Calculations on the (010) surface plane of orthorhombic AsGaInSb (space group Pmm2, orthorhombic) (11.0 Å thick) with PBE yield an avg. NN distance rNN of 2.641 angstrom, a film thickness measured between the outermost atomic centers of 9.401 angstrom and a smallest interatomic separation of 2.471 angstrom.